Calculated properties

r²SCAN run on amorphous In-Ga-Zn oxide (In:Ga:Zn = 1:1:2), In atom (bonded to 6 O; to 5 O without the defect; 3.43 Å from the defect) at an O vacancy (charge +2; the missing O was bonded to 4 In; nearest metals In at 2.3 Å, In at 2.4 Å, In at 2.4 Å, Zn at 2.8 Å and In at 3.3 Å) (remark: such values missed their lab check, which had only other elements; a learned potential made the glass; includes a lasting rearrangement of the glass; the sign means little, as η is near 1) finished: C_Q(¹¹⁵In) = 259 MHz, electric field gradient asymmetry parameter = 0.92
HSE06 on r2SCAN geometries run on In-Ga-Zn oxide (amorphous, 4:1:1 metal atomic ratio), In atom (bonded to 5 O; 3.62 Å from the defect) at interstitial H (charge +1; as a hydroxyl; nearest metals Zn at 2.3 Å, Ga at 2.5 Å, In at 2.6 Å, In at 3.4 Å and In at 3.4 Å) (remark: such values missed their lab check, which had only other elements; a learned potential made the glass; includes a lasting rearrangement of the glass) finished: C_Q(¹¹⁵In) = -280 MHz